DFT results

DFT-r2SCAN predicts that Ti4Pd in I4/mmm has a ρλ figure of merit along the worst transport axis of 19.6 ×10⁻¹⁶ Ω m².
DFT-r2SCAN predicts that Ta5Ga2Sn in Fmmm has a ρλ figure of merit along the worst transport axis of 23.6 ×10⁻¹⁶ Ω m².
DFT-r2SCAN predicts that NiCu in Pnma has a ρλ figure of merit along the worst transport axis of 10.7 ×10⁻¹⁶ Ω m² and a transport spin polarization of 73 %.
DFT-r2SCAN gives La2Ni3AgGa4 in P-4m2 a ρλ figure of merit along the worst transport axis of 24.8 ×10⁻¹⁶ Ω m².
DFT-r2SCAN gives Rh2HfIn in P4/mmm a ρλ figure of merit along the worst transport axis of 93.2 ×10⁻¹⁶ Ω m².
DFT-r2SCAN gives MgNi2Ga3 in Cmcm a ρλ figure of merit along the worst transport axis of 18.4 ×10⁻¹⁶ Ω m².
DFT-r2SCAN predicts that CaAu2Zn3 in P6/mmm has a ρλ figure of merit along the worst transport axis of 14.5 ×10⁻¹⁶ Ω m².
DFT-r2SCAN predicts that Au8In3Ga2 in C2/m has a ρλ figure of merit along the worst transport axis of 18.5 ×10⁻¹⁶ Ω m².
DFT-r2SCAN gives La8RuIn3 in P63mc a ρλ figure of merit along the worst transport axis of 66.9 ×10⁻¹⁶ Ω m².
DFT-r2SCAN gives YScCu2 in Amm2 a ρλ figure of merit along the worst transport axis of 18.6 ×10⁻¹⁶ Ω m².
DFT-r2SCAN predicts that MgAg2Ge in P4/mmm has a ρλ figure of merit along the worst transport axis of 10.7 ×10⁻¹⁶ Ω m².
DFT-r2SCAN predicts that SrPdCuP2 in I-4m2 has a ρλ figure of merit along the worst transport axis of 19.9 ×10⁻¹⁶ Ω m².
DFT-r2SCAN predicts that YPd3Au4 in I4/mmm has a ρλ figure of merit along the worst transport axis of 24.7 ×10⁻¹⁶ Ω m².
DFT-r2SCAN predicts that Ce2Ru2Al in Cmce has a ρλ figure of merit along the worst transport axis of 20.6 ×10⁻¹⁶ Ω m² and a transport spin polarization of -13 %.
r2SCAN+rVV10 predicts that La4GaTeSe2 in P2/m has a ρλ figure of merit along the worst transport axis of 33.3 ×10⁻¹⁶ Ω m².
r2SCAN+U predicts that MnRhO4 in I41md has a ρλ figure of merit along the worst transport axis of 115 ×10⁻¹⁶ Ω m² and a transport spin polarization of 100 %.
DFT-r2SCAN predicts that SrCo3P2 in C2/m has a ρλ figure of merit along the worst transport axis of 50.0 ×10⁻¹⁶ Ω m² and a transport spin polarization of 48 %.
DFT-r2SCAN gives Ta6Nb3Mo in P21/m a ρλ figure of merit along the worst transport axis of 8.81 ×10⁻¹⁶ Ω m².
DFT-r2SCAN gives Ag3(O2)F2 in C2/m a ρλ figure of merit along the worst transport axis of 153 ×10⁻¹⁶ Ω m² and a transport spin polarization of -96 %.
DFT-r2SCAN predicts that Ca3Pd2Sn3 in C2/m has a ρλ figure of merit along the worst transport axis of 24.0 ×10⁻¹⁶ Ω m².
DFT-r2SCAN gives SrAu3Be in P4/nmm a ρλ figure of merit along the worst transport axis of 18.2 ×10⁻¹⁶ Ω m².
DFT-r2SCAN gives Ba3Zn2Si2 in C2/m a ρλ figure of merit along the worst transport axis of 56.1 ×10⁻¹⁶ Ω m².
DFT-r2SCAN gives V2Os3Si2 in R3m a ρλ figure of merit along the worst transport axis of 590 ×10⁻¹⁶ Ω m².
DFT-r2SCAN predicts that Ce2NbWN6 in P21/c has a ρλ figure of merit along the worst transport axis of 26.9 ×10⁻¹⁶ Ω m².